{"compound": "Si–Si bond rupture in aqueous medium with HF₂⁻ as the etching species (silicon represented by the cluster Si(SiH₃)₂(OH)–SiH₃)", "system": "no further explicit waters, etchant at 1 mol/L, associative path", "method": "PBE0-D3(BJ)/SMD//B3LYP-D4", "remark": "this method missed its lab check; the change with temperature is unreliable; with so few waters the separated reactants lie too high, so the etchant seems too reactive", "log10(k_Eyring/s⁻¹) per bond at 80 °C with 1 mol/L etchant": 1.4}
{"compound": "palladium monosilicide", "space_group": "Pnma, No. 62", "system": "silicon self-interstitial, displacing one Pd atom from its lattice site", "method": "RPBE + defect scattering theory", "remark": "not checked against measurements; less reliable, as a host atom has left its site", "orientationally averaged specific residual resistivity (dilute limit) [μΩ cm per at.%]": 38.9}
{"compound": "Al₇N₈Sc", "space_group": "Cm, No. 8", "system": "scandium-site boron, alloy with an ordered atomic arrangement", "method": "r²SCAN with HSE06 band edges", "remark": "a further charge may be stable", "stable dopant charge state q (the only one) [e]": 0.00}
{"compound": "am-Ga₂O₃", "system": "Ga atom (neighbours O at 1.81, 1.83, 1.84 and 2.02 Å; nearest metal Ga at 2.88 Å; 4.67 Å from the defect) at an O vacancy holding one H (charge 0; as H on metal; the missing O was bonded to 3 Ga; nearest metals Ga at 1.8 Å, Ga at 2.0 Å, Ga at 2.6 Å, Ga at 2.7 Å and Ga at 3.0 Å)", "method": "HSE06 on r²SCAN geometries", "remark": "a learned potential made the glass; it may ionize in a larger cell; this form is never the stable one in HSE06", "atomic s spin population ρs in the PAW sphere [electrons]": 0.009, "p-orbital spin population in the atom's PAW sphere [electrons]": 0.009, "d-orbital spin population in the atom's PAW sphere [electrons]": 0.004}
{"compound": "gas-phase dissociative ionization e⁻ + AlMe(OMe) → Al(OMe)⁺ + CH3 + 2 e⁻", "method": "ωB97M-V//ωB97X-D3(BJ)", "remark": "not checked against measurements", "thermodynamic threshold energy at 0 K [eV]": 10.08}
{"compound": "indium zinc oxide (amorphous, 2 In per 1 Zn)", "system": "Zn atom (bonded to 4 O; 3.75 Å from the defect) at an O vacancy holding one H (charge -1; as H on metal; the missing O was bonded to 3 In; nearest metals In at 2.0 Å, In at 2.0 Å, In at 2.2 Å, In at 3.3 Å and In at 3.8 Å)", "method": "LAK on r²SCAN geometries", "remark": "such values missed their lab check; a learned potential made the glass; the structure isn't a minimum in HSE06; it may ionize in a larger cell; metals trap two of the electrons, and in HSE06 such forms are almost never as stable as charge +1; includes a lasting rearrangement of the glass; the sign means little, as η is near 1", "C_Q(⁶⁷Zn) [MHz]": 18.0}
{"compound": "aqueous conversion of [MoO2(C2H4NO2)(C2H5NO2)(OH)] (distorted octahedral, singlet, ligand bound by 1 amine N and 2 carboxyl O, protonated at amine N) to [MoO2(C2H4NO2)2] (octahedral, singlet, ligand bound by 2 amine N and 2 carboxyl O)", "system": "balanced by liquid water; ligand, in any protonation state: glycinate", "method": "LC-ωPBE-D3(BJ)/SMD//B3LYP-D4 with no outer waters", "remark": "not checked against measurements", "standard Gibbs energy change at 25 °C [kJ/mol]": 8.3}
{"compound": "gaseous InMe(NCO)", "system": "name: (isocyanato)(methyl)indium", "method": "ωB97M-V without VV10//ωB97X-D3(BJ)", "permanent dipole moment [D]": 4.51}
{"compound": "amorphous In-Ga oxide (In:Ga = 1:5)", "system": "O atom (bonded to 4 Ga; 3.05 Å from the defect) at an O vacancy holding two H (charge +2; as one H on metal and a hydroxyl; the missing O was bonded to 3 Ga; nearest metals Ga at 2.0 Å, Ga at 2.2 Å, Ga at 2.6 Å, Ga at 3.2 Å and Ga at 3.4 Å)", "method": "DFT (r2SCAN)", "remark": "such values missed their lab check; a learned potential made the glass", "oxygen-17 quadrupolar coupling C_Q [MHz]": -1.87, "quadrupolar asymmetry": 0.45}
{"compound": "unpassivated, adsorbate-free Si(001) surface, 2×1", "system": "reaction GeH3CH3(g) → GeH2CH3* + H* (dissociative adsorption) at neighbouring atoms of two dimers in one row (bare Si and bare Si), A = 2.36 nm² per surface cell", "method": "transition-state theory on RPBE//r²SCAN+rVV10", "remark": "r2SCAN+rVV10 missed its lab check on barriers", "base-10 logarithm of the per-site rate (s⁻¹, per free site) of barrier crossing from the gas at 1 Torr and 400 °C": -0.9, "base-10 logarithm of the per-site rate (s⁻¹, per free site) of barrier crossing from the gas at 1 Torr and 600 °C": -0.2, "base-10 logarithm of the per-site rate (s⁻¹, per free site) of barrier crossing from the gas at 1 Torr and 800 °C": 0.3, "base-10 logarithm of the per-site rate (s⁻¹, per free site) of barrier crossing from the gas at 1 Torr and 1000 °C": 0.7}
{"compound": "(CH₃)₃CNH adsorbed on the N-terminated (101̄1) surface of ε-TaN", "method": "optB88-vdW//rev-vdW-DF2", "remark": "the same calculation in rev-vdW-DF2 missed its lab check", "energy of formation from CH₄(g), NH₃(g) and H₂(g) [eV]": 0.36}
{"compound": "ligand-exchange equilibrium [Si(H₃SiO₄)(OH)₃] + H₄SiO₄ ⇌ [Si(H₃SiO₄)₂(OH)₂] + H₂O in water", "system": "ligand, in any protonation state: silicate", "method": "PBE0-D3(BJ)/SMD//B3LYP-D4 with no outer waters", "remark": "not checked against measurements, and ωB97M-V/SMD's mean absolute error on binding constants is 8.1 log units", "common logarithm of the reaction equilibrium constant at 25 °C": 1.6}
{"compound": "alpha-quartz silicon(IV) oxide", "space_group": "P3₂21, No. 154", "system": "complex of silicon-site arsenic and silicon-site boron, charge +1, spin 1/2, about C1 symmetry, nucleus: O with 1 B at 1.45 Å and 1 Si at 1.65 Å, 2.2 Å from the atom with the most spin", "method": "hybrid DFT (HSE06)", "remark": "HSE06, which gave the structure, may spread the hole too far", "p-orbital spin population in the atom's PAW sphere [electrons]": 0.328}
{"compound": "gaseous TiCp(OH)3⁺", "system": "doublet, cation of: (cyclopentadienyl)trihydroxotitanium", "method": "ωB97X-D3(BJ)", "net atomic charge of titanium in the Hirshfeld scheme [e]": 0.67, "cyclopentadienyl Hirshfeld charge q(Cp) [e]": 0.58, "algebraically smallest sum of Hirshfeld atomic charges over one hydroxo ligand [e]": -0.09, "most positive Hirshfeld fragment charge of a hydroxo (OH) ligand [e]": -0.08, "net Hirshfeld spin population at the Ti site": 0.01, "Hirshfeld spin population ρs(Cp)": 0.89}
{"compound": "hafnon (hafnium(IV) silicate)", "system": "hafnium monovacancy, charge -3, spin 1/2, about Cs symmetry, nucleus: Si with 4 O at 1.58 to 1.66 Å, 3.24 Å from the atom with the most spin", "method": "hybrid DFT (HSE06)", "remark": "this charge is never the stable one", "net unpaired spin inside the atomic Voronoi polyhedron [electrons]": -0.001}
{"compound": "WF₃(OH)⁻ + F dissociation channel of electron attachment to an isolated WF₄(OH) molecule", "method": "PBE0-D3(BJ)//ωB97X-D3(BJ)", "remark": "not checked against measurements", "thermodynamic threshold energy at 0 K [eV]": 3.40}